First-principles data

Co(CO)₃(NO) on clean Co(0001) (molecularly adsorbed at 1.19 per nm²) was studied in rev-vdW-DF2 (remark: the same calculation in r2SCAN+rVV10 missed its lab check), where its ΔE_ads (negative means binding) equals -2.58 eV. Within vdW-DF2, imidazole adsorbed on bare Mo(110) (coverage 0.89 per nm², intact) (remark: the same calculation in r2SCAN+rVV10 missed its lab check) is found to have a ΔE_ads (negative means binding) of -1.04 eV. Within RPBE//rev-vdW-DF2, incoming I atom adsorbed on Ru(0001) with 11.8 O per nm² already on the surface (surface cell area 1.02 nm²) (remark: the same calculation in rev-vdW-DF2 missed its lab check on clean surfaces) is found to have a binding energy to the surface (negative if bound) of -1.46 eV and an E_ads − E_ads(clean surface), positive if weaker of 1.51 eV. Within r2SCAN+rVV10//rev-vdW-DF2, Rh(acac)(CO)2 adsorbed on Rh(111) precovered with 10.2 H per nm² (1.57 nm² cell, acac: acetylacetonate) (remark: the same calculation in rev-vdW-DF2 missed its lab check on clean surfaces; the slab's lower magnetic state isn't used) is found to have a binding energy to the surface (negative if bound) of -3.52 eV and an E_ads − E_ads(clean surface), positive if weaker of 0.43 eV. Within rev-vdW-DF2, Hf(NMe2)4 adsorbed on bare Al(111) (coverage 0.91 per nm², intact) (remark: the same calculation in r2SCAN+rVV10 missed its lab check) is found to have a ΔE_ads (negative means binding) of -1.78 eV. Within r2SCAN+rVV10, HfBr₄ on Si(100)-(2×1) where every dimer carries one OH on one atom and one H on the other, the OH always on the same side of the row (molecularly adsorbed at 0.85 per nm²) (remark: not checked against measurements) is found to have a ΔE_ads (negative means binding) of -1.17 eV. Within RPA+rSE@PBEsol//r2SCAN+rVV10, NH₃/fluorinated m-ZrO₂(1̄11) (18.0 F nm⁻²) (molecularly adsorbed at 0.75 per nm²) (remark: not checked against measurements; the surface is metastable, as it has a lower form; a bond of the surface opens) is found to have a ΔE_ads (negative means binding) of -1.30 eV. Within RPBE//rev-vdW-DF2, atomic Cl adsorbed on Si-terminated C54-TiSi2(111) precovered with 8.8 Br per nm² (1.36 nm² cell) (remark: the same calculation in rev-vdW-DF2 missed its lab check on clean surfaces; the surface itself rearranges; an adsorbed state may be short-lived; the layer has a lower arrangement that the search missed; the search may have missed a lower arrangement of the layer; may include a further rebuilding of the surface; the layer is metastable) is found to have a binding energy to the surface (negative if bound) of -2.25 eV and an E_ads − E_ads(clean surface), positive if weaker of 0.61 eV.